DFT results

RPBE//rev-vdW-DF2 run on the reaction Ir(MeCp)(cod)* → Ir(MeCp)* + cod* on Ir(211) precovered with 5.5 H per nm², 1.82 nm² cell, cod: 1,5-cyclooctadiene (remark: an adsorbate's ring lies on the surface, and has nearly left its metal; the barrier may be far too high, as the path may not begin at the reactant's lowest pose; a lower path may have been missed; the reactant is unbound in this method, so this means little) finished: activation barrier relative to the adsorbed reactant = 1.15 eV
rev-vdW-DF2 run on the reaction MoH2Cp2* → MoH2(Cp)* + (Cp)* on Mo(110) precovered with 1.1 (Cp) per nm², 1.75 nm² cell (remark: this method missed its lab check on clean surfaces' barriers; an adsorbate's ring lies on the surface, and has nearly left its metal; it may split as it lands) finished: activation barrier relative to the adsorbed reactant = 0.20 eV
RPBE//rev-vdW-DF2 run on loss of one H atom from adsorbed CH3CH2CH2 to the Rh(100) surface, leaving CH3CH2CH* and H* finished: activation barrier relative to the adsorbed reactant = 0.31 eV
r2SCAN+rVV10//rev-vdW-DF2 run on reaction Ru(cymene)(chd)* → Ru(chd)* + cymene* on Ru(0001) precovered with 3.8 NH per nm², 1.59 nm² cell, chd: 1,3-cyclohexadiene, cymene: p-cymene (remark: the same calculation in rev-vdW-DF2 missed its lab check on clean surfaces' barriers; DFT didn't follow the whole path; the saddle is mainly another motion than the bond's breaking) finished: activation barrier relative to the adsorbed reactant = 0.93 eV
optB88-vdW//rev-vdW-DF2 run on reaction Mo((CH3)3CN)2(N(CH3)2)2* → Mo((CH3)3CN)(N(CH3)2)2* + (CH3)3CN* on Si-terminated tetragonal MoSi2(112) precovered with 19.4 Mo per nm², 1.65 nm² surface supercell (remark: the same calculation in rev-vdW-DF2 missed its lab check on clean surfaces' barriers; an adsorbed state may be short-lived; only an estimate, as no saddle converged) finished: activation barrier relative to the adsorbed reactant = 0.25 eV
r2SCAN+rVV10//rev-vdW-DF2 run on surface step Al(CH3CH(CH2)CH3)2(EtCp)(a) → Al(CH3CH(CH2)CH3)2(a) + EtCp(a) on Al/Ru-terminated RuAl (110) (remark: the same calculation in rev-vdW-DF2 missed its lab check; an adsorbate's ring lies on the surface, and has nearly left its metal; the slab's lower magnetic state isn't used) finished: activation barrier relative to the adsorbed reactant = 0.35 eV
optB88-vdW//rev-vdW-DF2 run on reaction Hf(NH3)CpCl3* → Hf(NH3)CpCl2* + Cl* on Hf/N-terminated HfN(100) (remark: the same calculation in rev-vdW-DF2 missed its lab check; an adsorbate's ring lies on the surface, and has nearly left its metal) finished: activation barrier relative to the adsorbed reactant = 0.61 eV
r2SCAN+rVV10//rev-vdW-DF2 run on reaction Co(acac)3* → Co(CH3C(O)CHC(CH2)O)(acac)2* + H* on Si-terminated CoSi2(111) precovered with 4.0 CH3 per nm², 1.49 nm² cell, acac: acetylacetonate (remark: the same calculation in rev-vdW-DF2 missed its lab check on clean surfaces' barriers) finished: activation barrier relative to the adsorbed reactant = 1.03 eV, transition-state level on the energy profile, with the gas-phase reactant as zero = 0.19 eV
optB88-vdW//rev-vdW-DF2 run on surface reaction SiBrCH3(a) → CH3(a) + SiBr(a) on ZrSi2(021) terminated by Si (cell with c < a < b) (remark: the same calculation in rev-vdW-DF2 missed its lab check) finished: activation barrier relative to the adsorbed reactant = 1.41 eV
r2SCAN+rVV10//rev-vdW-DF2 run on the reaction Al(CH3CH(CH2)CH3)(Me-amd)* → Al(CH3CH(CH2)CH3)* + Me-amd* on Al-terminated NiAl(100), Me-amd: N,N'-dimethylacetamidinate (remark: the same calculation in rev-vdW-DF2 missed its lab check; DFT didn't follow the whole path) finished: activation barrier relative to the adsorbed reactant = 0.91 eV
optB88-vdW//rev-vdW-DF2 run on elementary step cyclo[C(CH2CH3)(SiCl2)CHCHCHCH]* → (EtCp)* + SiCl2* on Ni/Si-terminated (010) NiSi in the b < a < c axis convention (remark: the same calculation in rev-vdW-DF2 missed its lab check) finished: activation barrier relative to the adsorbed reactant = 1.15 eV
RPBE//rev-vdW-DF2 run on surface decomposition of Al(CH3)3Cl* to Al(CH3)3* + Cl* on the Al termination of Ni2Al3(10-11) (remark: the saddle has no imaginary mode on a rigid slab; an earlier saddle may be higher) finished: activation barrier relative to the adsorbed reactant = 0.47 eV